Computed values

Within HSE12s, the (110) surface of Si4C (I41/amd) (9.9 Å film) is found to have a work function Φ of 4.5 eV.